Ba1 Bi2 Ga1 in C2/c; r²SCAN; elongation of the Wulff shape: 1.51; Wulff shape flatness: 1.082; area fraction of the dominant facet family in the Wulff shape: 29 %; weighted surface energy of the Wulff shape: 0.32 J m⁻²; E$_f$ of a 5 nm nanoparticle: -0.490 eV atom⁻¹; equilibrium crystal shape (ECS) sphericity Ψ: 0.90
ZrTi3C2 in P-3m1; r²SCAN; elongation of the Wulff shape: 1; Wulff shape flatness: 1.38; area fraction of the dominant facet family in the Wulff shape: 56.7 %; weighted surface energy of the Wulff shape: 1.83 J m⁻²; E$_f$ of a 5 nm nanoparticle: -0.448 eV atom⁻¹; equilibrium crystal shape (ECS) sphericity Ψ: 0.87
In3 Pb3 Tb2 in Pmmm; r2SCAN+rVV10; elongation of the Wulff shape: 1.01; Wulff shape flatness: 1.01; weighted surface energy of the Wulff shape: 0.72 J m⁻²; E$_f$ of a 5 nm nanoparticle: -0.322 eV atom⁻¹; equilibrium crystal shape (ECS) sphericity Ψ: 0.91
perovskite scandium chromite; r²SCAN; elongation of the Wulff shape: 1.01; Wulff shape flatness: 1.1; weighted surface energy of the Wulff shape: 1.74 J m⁻²; E$_f$ of a 5 nm nanoparticle: -2.988 eV atom⁻¹; equilibrium crystal shape (ECS) sphericity Ψ: 0.921
KRh2P2 in I4/mmm; r²SCAN; elongation of the Wulff shape: 1; Wulff shape flatness: 2.42; area fraction of the dominant facet family in the Wulff shape: 39.3 %; weighted surface energy of the Wulff shape: 0.69 J m⁻²; E$_f$ of a 5 nm nanoparticle: -0.728 eV atom⁻¹; equilibrium crystal shape (ECS) sphericity Ψ: 0.83
Rh1 Zr1 in Pnma; r²SCAN; elongation of the Wulff shape: 1.04; Wulff shape flatness: 1.08; area fraction of the dominant facet family in the Wulff shape: 23 %; weighted surface energy of the Wulff shape: 1.887 J m⁻²; E$_f$ of a 5 nm nanoparticle: -0.603 eV atom⁻¹; equilibrium crystal shape (ECS) sphericity Ψ: 0.95
As1 Ga4 Sb3 in P-43m; r2SCAN+rVV10; elongation of the Wulff shape: 1; Wulff shape flatness: 1; weighted surface energy of the Wulff shape: 0.71 J m⁻²; E$_f$ of a 5 nm nanoparticle: -0.088 eV atom⁻¹; equilibrium crystal shape (ECS) sphericity Ψ: 0.938
Hf1 N2 Th1 in R-3m; r²SCAN; elongation of the Wulff shape: 1.03; Wulff shape flatness: 1; area fraction of the dominant facet family in the Wulff shape: 86 %; weighted surface energy of the Wulff shape: 1.487 J m⁻²; E$_f$ of a 5 nm nanoparticle: -1.614 eV atom⁻¹
Ti$_3$GaC$_2$ MAX phase; r²SCAN; elongation of the Wulff shape: 1.14; Wulff shape flatness: 1; area fraction of the dominant facet family in the Wulff shape: 43.6 %; weighted surface energy of the Wulff shape: 2.27 J m⁻²; E$_f$ of a 5 nm nanoparticle: -0.693 eV atom⁻¹; equilibrium crystal shape (ECS) sphericity Ψ: 0.91
Sc6S5 in C2/m; r2SCAN+rVV10; elongation of the Wulff shape: 1; Wulff shape flatness: 1; area fraction of the dominant facet family in the Wulff shape: 67 %; weighted surface energy of the Wulff shape: 0.875 J m⁻²; E$_f$ of a 5 nm nanoparticle: -1.811 eV atom⁻¹; equilibrium crystal shape (ECS) sphericity Ψ: 0.81
Ca2SiSe4 in Pnma; r2SCAN+rVV10; elongation of the Wulff shape: 1.14; Wulff shape flatness: 1.07; area fraction of the dominant facet family in the Wulff shape: 30 %; weighted surface energy of the Wulff shape: 0.59 J m⁻²; E$_f$ of a 5 nm nanoparticle: -1.411 eV atom⁻¹; equilibrium crystal shape (ECS) sphericity Ψ: 0.937
La2 Ni1 O6 Ru1 in P2$_1$/c; r²SCAN; elongation of the Wulff shape: 1.04; Wulff shape flatness: 1.02; area fraction of the dominant facet family in the Wulff shape: 21 %; weighted surface energy of the Wulff shape: 1.348 J m⁻²; E$_f$ of a 5 nm nanoparticle: -2.384 eV atom⁻¹; equilibrium crystal shape (ECS) sphericity Ψ: 0.96